monoclinic CsMgAuSeS in C2/m, #12 by PBE0 (remark: doubtful: it includes the strain energy of another functional's geometry) -> energy relative to the composition-weighted average of CsMgAuS2 and CsMgAuSe2 in their Cmme forms 1.969 meV/atom